{"formula": "α-cristobalite SiO2(101) with 4.9 single silanols per nm²", "case": "reaction O-H* + GeCl4 + H2O → O-GeCl3* + HCl + H2O (first ligand exchange), 1.63 nm² cell", "xc": "HSE06-D3(BJ)//r²SCAN+rVV10 with a CCSD(T) cluster correction", "remark": "r2SCAN+rVV10 missed its lab check on barriers; a higher saddle may lie on the way; a lower path may exist", "forward barrier from the adsorbed state [eV]": 0.94, "energy of the activated complex with the isolated reactants taken as zero [eV]": -0.32, "backward barrier from an intermediate [eV]": 0.41, "overall barrier Eb (biggest climb from any state to a downstream state, up to and including desorption) [eV]": 1.14}